Y3Au2Al7 (#65); r2SCAN; shortest Au–Al distance: 2.47 Å; shortest Y–Al distance: 3.00 Å
Ca6LaTe8 (Fm-3m); r²SCAN+rVV10; shortest Ca–Te distance: 3.17 Å; shortest La–Te distance: 3.21 Å